Simulation summary

FeNiS4 in P2/m, (110) surface, 5.4 Å film by optB88-vdW (remark: doubtful) → mean density of states in a window of roughly ±0.2 eV centred on E_F 0.732 states/eV per atom
GeNiSi(110) surface in F-43m, 5.9 Å slab by PBEsol → mean density of states in a window of roughly ±0.2 eV centred on E_F 0.557 states/eV per atom
PdAuSn6Bi2(001) surface in P2, 5.9 Å slab by PBEsol (remark: doubtful) → mean density of states in a window of roughly ±0.2 eV centred on E_F 0.529 states/eV per atom
TaNb2C3 in P-3m1 by PBE → mean density of states in a window of roughly ±0.2 eV centred on E_F 0.343 states/eV per atom
YIn3, thin (111)-oriented layer, ~10 Å thick, outermost In replaced by Tl by PBEsol (remark: doubtful) → mean density of states in a window of roughly ±0.2 eV centred on E_F 0.548 states/eV per atom
SrCoNiAs2 in I-4m2 by PBE → mean density of states in a window of roughly ±0.2 eV centred on E_F 0.848 states/eV per atom, DOS spin polarization near E_F -19.02 %, largest local magnetic moment (spin contribution) 0.869 μ_B
Ag, (10-10) film, about 7 Å thick by PBE (remark: doubtful) → mean density of states in a window of roughly ±0.2 eV centred on E_F 0.266 states/eV per atom
SnP in I4mm, (100) surface, 9.7 Å film by PW91 (remark: doubtful) → mean density of states in a window of roughly ±0.2 eV centred on E_F 0.615 states/eV per atom